DFT results

gas-phase reaction ZrCl → Zr + Cl by a collision-limit estimate on PBE0-D3(BJ) (remark: not checked against measurements; spin-orbit coupling is treated only roughly; a ground state's spin is unsure) → log10 of the upper limit to the high-pressure-limit rate constant (s⁻¹) at 200 °C -39.2, log10 of the upper limit to the high-pressure-limit rate constant (s⁻¹) at 300 °C -29.8, log10 of the upper limit to the high-pressure-limit rate constant (s⁻¹) at 400 °C -23.2
gas-phase reaction ZnMe(NEt2) → Zn(NEt2) + Me by a collision-limit estimate on ωB97M-V//PBE0-D3(BJ) (remark: not checked against measurements) → log10 of the upper limit to the high-pressure-limit rate constant (s⁻¹) at 200 °C -17.6, log10 of the upper limit to the high-pressure-limit rate constant (s⁻¹) at 300 °C -11.3, log10 of the upper limit to the high-pressure-limit rate constant (s⁻¹) at 400 °C -6.9
gas-phase reaction Pb(OEt)2 → Pb(OEt) + OEt by a collision-limit estimate on PBE0-D3(BJ) (remark: not checked against measurements) → log10 of the upper limit to the high-pressure-limit rate constant (s⁻¹) at 200 °C -8.5, log10 of the upper limit to the high-pressure-limit rate constant (s⁻¹) at 300 °C -3.5, log10 of the upper limit to the high-pressure-limit rate constant (s⁻¹) at 400 °C 0.0
gas-phase reaction Ag(OEt) → Ag + OEt by a collision-limit estimate on ωB97M-V//PBE0-D3(BJ) (remark: not checked against measurements) → log10 of the upper limit to the high-pressure-limit rate constant (s⁻¹) at 200 °C -3.7, log10 of the upper limit to the high-pressure-limit rate constant (s⁻¹) at 300 °C -0.2, log10 of the upper limit to the high-pressure-limit rate constant (s⁻¹) at 400 °C 2.3
gas-phase reaction SiH3(iPr) → SiH3 + iPr by a collision-limit estimate on CCSD(T)//PBE0-D3(BJ) (remark: not checked against measurements) → log10 of the upper limit to the high-pressure-limit rate constant (s⁻¹) at 200 °C -18.2, log10 of the upper limit to the high-pressure-limit rate constant (s⁻¹) at 300 °C -11.7, log10 of the upper limit to the high-pressure-limit rate constant (s⁻¹) at 400 °C -7.2
gas-phase reaction AlMeCl2(AsH3) → AlMeCl2 + AsH3 by a collision-limit estimate on ωB97M(2)//PBE0-D3(BJ) (remark: not checked against measurements) → log10 of the upper limit to the high-pressure-limit rate constant (s⁻¹) at 200 °C 11.9, log10 of the upper limit to the high-pressure-limit rate constant (s⁻¹) at 300 °C 12.7
gas-phase reaction CdF → Cd + F by a collision-limit estimate on CCSD(T)//PBE0-D3(BJ) (remark: not checked against measurements) → log10 of the upper limit to the high-pressure-limit rate constant (s⁻¹) at 200 °C -11.2, log10 of the upper limit to the high-pressure-limit rate constant (s⁻¹) at 300 °C -6.8, log10 of the upper limit to the high-pressure-limit rate constant (s⁻¹) at 400 °C -3.6
the gas-phase reaction SnHMe3 → SnHMe2 + Me by a collision-limit estimate on CCSD(T)//PBE0-D3(BJ) (remark: not checked against measurements) → log10 of the upper limit to the high-pressure-limit rate constant (s⁻¹) at 200 °C -13.7, log10 of the upper limit to the high-pressure-limit rate constant (s⁻¹) at 300 °C -8.1, log10 of the upper limit to the high-pressure-limit rate constant (s⁻¹) at 400 °C -4.1
gas-phase reaction InCl2(SMe) → InCl2 + SMe by a collision-limit estimate on CCSD(T)//PBE0-D3(BJ) (remark: not checked against measurements) → log10 of the upper limit to the high-pressure-limit rate constant (s⁻¹) at 200 °C -11.6, log10 of the upper limit to the high-pressure-limit rate constant (s⁻¹) at 300 °C -6.3, log10 of the upper limit to the high-pressure-limit rate constant (s⁻¹) at 400 °C -2.6
gas-phase reaction WCl5(NH2) → WCl4(NH2) + Cl by a collision-limit estimate on CCSD(T)//PBE0-D3(BJ) (remark: not checked against measurements) → log10 of the upper limit to the high-pressure-limit rate constant (s⁻¹) at 200 °C -3.0, log10 of the upper limit to the high-pressure-limit rate constant (s⁻¹) at 300 °C 0.5, log10 of the upper limit to the high-pressure-limit rate constant (s⁻¹) at 400 °C 2.9
gas-phase reaction TaF4I → TaF4 + I by a collision-limit estimate on r²SCAN-D4//PBE0-D3(BJ) (remark: not checked against measurements) → log10 of the upper limit to the high-pressure-limit rate constant (s⁻¹) at 200 °C -13.1, log10 of the upper limit to the high-pressure-limit rate constant (s⁻¹) at 300 °C -7.9, log10 of the upper limit to the high-pressure-limit rate constant (s⁻¹) at 400 °C -4.3
the gas-phase reaction Cu(nacnac)(thf) → Cu(nacnac) + THF, nacnac: N,N'-dimethyl-2,4-pentanediiminato, thf: tetrahydrofuran by a collision-limit estimate on PBE0-D3(BJ) (remark: not checked against measurements; at the collision or kT/h limit) → log10 of the upper limit to the high-pressure-limit rate constant (s⁻¹) at 200 °C 13.0